[RPA@r²SCAN] CaAuAs (space group P6₃mc) (remark: doubtful: it includes the strain energy of another functional's geometry): energy of formation = -0.89 eV/atom
[HSE06] In₂BiSe (space group R3̄m): volume = 27.7 Å³/atom
[LDA] InGaPBi (space group Cc): energy of formation = -0.12 eV/atom
[SG4] AgNaSn₂Cl₆ (space group R3) (remark: doubtful: it includes the strain energy of another functional's geometry): energy of formation = -0.99 eV/atom
[HSE06] AgGaSTe (space group Cc) (remark: without LO-TO splitting): top optical phonon = 331 cm-1
[optB88-vdW] In₃Ga₂N₄As (space group R3m), +2.25% uniaxial strain along [0001], other dimensions held: density of states within about 0.2 eV of the Fermi level = 0.040 states/eV per atom
[PBEsol] In₂Ga₄NP₄As (space group P1): energy of formation = -0.27 eV/atom
[r2SCAN] InGa5Bi6 (space group P3m1) (remark: doubtful: differences from other cells or methods may come from unequal k-meshes, smearings or other settings; without LO-TO splitting): top optical phonon = 186 cm-1
[PET-OMAD-S (machine-learned potential)] YTaO₄ (space group I4₁/amd): elastic constant C44 = 28.68 GPa, highest zone-centre vibration of the computed cell = 914.6 cm⁻¹, Poisson's ratio (Hill average) = 0.360, longitudinal speed of sound in a polycrystal = 5.447 km/s, transverse speed of sound in a polycrystal = 2.550 km/s, elastic Debye temperature = 350.9 K
[r2SCAN] Pb₃Sn₂Se₄Te (space group R3m), +6.75% shear strain between [0001] and [1-100] (remark: doubtful: the cells may differ in a second way, such as a distortion that only some of them made, so their differences needn't come from the stated change): energy relative to the unstrained cell = 13.28 meV/atom, shear stress = 2.440 GPa
[r²SCAN-L] Hf₅TiS₆ (space group P6̄2m), +2% biaxial strain in the (0001) plane, other dimensions held: density of states within about 0.4 eV of the Fermi level = 0.155 states/eV per atom, energy relative to the unstrained cell = 12.62 meV/atom, mean in-plane stress, positive in tension = 6.298 GPa
[r2SCAN] W₂IrPt (space group P4/mmm): elastic Debye temperature = 407.7 K
[r2SCAN] inverse Heusler Mn₂FeGa (space group F4̄3m), -3% biaxial strain in the (001) plane: mean Fermi velocity = 2.472 10⁵ m/s, largest spin moment on one atom = 3.345 μB
[r2SCAN] CsRbAl₂S₄ (space group C2), -1% uniaxial strain along [010]: static permittivity = 7.6
[PET-MAD-S 1.6 (machine-learned potential)] Na₂YBiTeSe₃ (space group Pm): bulk modulus = 34 GPa
[r²SCAN-L] HfPdCoSi₂ (space group I4̄m2): energy of formation = -0.55 eV/atom